{"formula": "Co5Si(101) slab", "sg": "P4/mmm, No. 123", "case": "7.4 Å film", "xc": "hybrid DFT (HSE06)", "DOS near E_F (about ±0.2 eV) [states/eV per atom]": 0.247, "degree of spin polarisation around E_F [%]": 7.02, "maximum atom-resolved spin moment [μ_B]": 2.162}
{"formula": "Pd2Ni2AgIn5", "sg": "P3m1, No. 156", "case": "neutral V_Ni center (site 2 of 2), 30-atom cell, from the pure elements", "xc": "DFT (LDA)", "remark": "doubtful: it includes the strain energy of another functional's geometry", "E_form [eV]": 0.54}
{"formula": "Fe5Si", "sg": "P-3m1", "case": "(10-10) surface, 6.8 Å film", "xc": "hybrid DFT (HSE06)", "magnetic moment [μB/atom]": 2.35}
{"formula": "TiMo3(010) slab", "sg": "Cmmm, No. 65", "case": "9.0 Å film", "xc": "HSEsol", "remark": "doubtful: it includes the strain energy of another functional's geometry", "surface energy σ [J/m^2]": 3.08}
{"formula": "CuZn3Ga", "sg": "Cmcm, No. 63", "xc": "DFT (PBEsol)", "DOS near E_F (about ±0.2 eV) [states/eV per atom]": 0.197}
{"formula": "HfZr2(10-10) slab", "sg": "P6/mmm, No. 191", "case": "17.1 Å film", "xc": "DFT (PBEsol)", "E_vac − E_F [eV]": 3.38}
{"formula": "ZrCo2BSi", "sg": "I4mm, No. 107", "case": "Pd_Co center, 1 in 10", "xc": "hybrid DFT (HSE06)", "DOS near E_F (about ±0.4 eV) [states/eV per atom]": 0.288}
{"formula": "CaYAgS3", "sg": "P21/m", "case": "(100) surface, 21.9 Å film", "xc": "mBEEF", "calculated lowest direct bandgap [eV]": 1.254}